DFT results

With r2SCAN+U, we obtain for a (1 0 -1)-oriented Nb9MoO25 surface (C2) (terminated by half a layer of O, with NbO beneath) a surface energy of 0.85 J/m^2.
With DFT-r2SCAN, we obtain for a (0 2 1)-oriented alpha-potassium erbium tungstate surface (terminated by O (out of 3 O), with O, K, 2 O (out of 3 O) and W2O beneath) a surface energy of 0.90 J/m^2.
Calculations on a (0 0 1)-oriented hafnium disulfide surface (P2_1/m) (S-terminated, with Hf beneath) with DFT-r2SCAN yield a surface energy of 0.28 J/m^2.
With DFT-r2SCAN, we obtain for a (1 0 -3)-oriented LaErS3 surface (P2_1/m) (S-terminated, with Er, ErS, LaS and S beneath) a surface energy of 0.70 J/m^2.